First-principles data

Compound; Case; Functional; Remark; min. Co-Co bond distance [Å]; d_max(Co–Co) [Å]; Surface–adsorbate Co–C bond length [Å]; Surface–adsorbate Co–W bond length [Å]
pristine cobalt (0001) substrate; "surface Co atom (bonded to 9 Co, and to C and W of the adsorbate; level with the adsorbate-free surface's top heavy atom) beside the adsorbed product of the step W(CO)5* → W(CO)4* + CO* (earlier: W(CO)6 dissociates at its bond to CO), adsorbed at an areal density of 1.19/nm²"; r²SCAN+rVV10; the product may have lower forms; 2.40; 2.53; 1.95; 2.53